DFT results

[DFT-PBEsol] AgAlSe2 (silver aluminum selenide) (P-4m2): median of the optical transition energies = 4.829 eV
[DFT-r2SCAN] In3Al2P2N2As (Pm), +3% strain applied along the [001] axis: a-axis length = 6.566 angstrom, lattice parameter b = 3.776 angstrom, unit-cell edge length c = 16.13 angstrom, ρ = 4.731 g/cm^3, average nearest-neighbor distance = 2.205 angstrom, shortest Al nearest-neighbour distance = 1.902 angstrom
[vdW-DF-C09] Ti4CrAlN2 (P-6m2): density of states within about 0.2 eV of the Fermi energy = 0.674 states/eV per atom, DOS spin polarization near EF = -3.76 %, maximum spin magnetic moment on a single atom = 2.321 μB
[rVV10] CH3N3O2Se (P-1): compression modulus = 16 GPa
[DFT-r2SCAN] Sr2Mn2CP2 (C2/m): ρ = 4.802 g/cm^3, average nearest-neighbor distance = 2.197 angstrom, a-axis length = 10.83 angstrom, lattice parameter b = 3.859 angstrom, unit-cell edge length c = 7.117 angstrom, ∠(a, c) of the conventional cell = 123.4 degrees
[DFT-PBEsol] Mg3MoO6 (R3): elastic stiffness constant C33 = 248.5 GPa, elastic stiffness constant C44 = 70.47 GPa, Poisson's ratio from the Hill-averaged bulk and shear moduli = 0.282, longitudinal wave velocity of the polycrystalline aggregate = 7.730 km s⁻¹, transverse elastic wave velocity in the polycrystal = 4.261 km s⁻¹, elastic-constant Debye temperature TD = 646.6 K
[SCAN+rVV10] CSi3 (Pmmn): density of states within about 0.2 eV of the Fermi energy = 0.048 states/eV per atom
[DFT (LDA)] YAlCO (P6_3mc): calculated minimum direct band gap = 2.021 eV
[evGW0@r2SCAN] ordered MgTiIrIn0.5Al0.5 (P-4m2), biaxially strained by -1% in the (001) plane: calculated band gap = 1.15 eV
[DFT-PBEsol] WAlO4 (P-42_1m): density of states within about 0.4 eV of the Fermi energy = 0.562 states/eV per atom, energy difference ΔE with respect to the Cmmm ordered configuration = 92.56 meV per atom
[DFT-HSE06] BaMoS4 (I4_1/a), biaxially strained by +0.8% in the (001) plane: a-axis length = 6.508 angstrom, unit-cell edge length c = 16.34 angstrom, ρ = 3.470 g/cm^3, average nearest-neighbor distance = 2.356 angstrom, shortest S nearest-neighbour distance = 2.175 angstrom, largest S–ligand distance in the first coordination shell = 2.175 angstrom
[DFT-HSE06] K2Ti4O9 (potassium tetratitanate) (C2/m), -1.2% strain applied along the [010] axis: mean atomic volume = 13.3 Å3/atom
[HSE06+D3] SeS (selenium monosulfide) (P1): unit-cell edge length c = 9.234 angstrom, ρ = 3.180 g/cm^3, average nearest-neighbor distance = 2.145 angstrom, shortest S nearest-neighbour distance = 2.032 angstrom, largest S–ligand distance in the first coordination shell = 2.207 angstrom; vs observed: SeS (phase not stated): density = 3.1 g/cm³
[DFT-HSE06] In5AlN3As3 (P3m1), at the lattice parameters of In5AlN3P3: calculated band gap = 0.00 eV
[DFT-r2SCAN] FeNi5Al (P4/mmm) (remark: not the ground state): calculated band gap = 0.00 eV
[DFT-HSE06] Mg2Zn3S2Se3 (Imm2), +2% biaxial strain in the (010) plane: calculated band gap = 2.74 eV
[HSE06+D3] C7H16F3NO3S (P-1): calculated minimum direct band gap = 7.960 eV
[DFT-r2SCAN] ZrTa6C7 (C2/m), +3% biaxial strain in the (001) plane, other dimensions held: density of states within about 0.4 eV of the Fermi energy = 0.302 states/eV per atom, elastic strain energy = 45.71 meV per atom, ⟨σ∥⟩ (tension positive) = 20.09 GPa
[DFT-r2SCAN] Zn6SSe4Te (P3m1): calculated minimum direct band gap = 0.982 eV
[AM05] NbSeSH (R3m), -4.5% uniaxial strain along [11-20], other dimensions held (remark: doubtful): average electron effective mass = 0.59 m_e
[DFT-HSE06] Sr2GaSiN (P2_1/m): calculated band gap = 0.62 eV
[rVV10] C6H6N2O2Te (P-1): mh* (harmonic average over directions) = 2.237 m_e, arithmetic mean of the Voigt and Reuss shear moduli = 6.01 GPa, polycrystalline Young's modulus (Hill) = 15.82 GPa, Poisson's ratio from the Hill-averaged bulk and shear moduli = 0.316
[MACE-MPA-0 (machine-learned potential)] AgInOS (P2_1/c) (remark: doubtful): mean atomic volume = 20.5 Å3/atom
[r2SCAN+D3(BJ)] MgY2Te4 (R-3m), at the lattice parameters of MgBi2Te4: elastic stiffness constant C33 = 41.57 GPa, elastic stiffness constant C44 = 11.90 GPa, Poisson's ratio from the Hill-averaged bulk and shear moduli = 0.243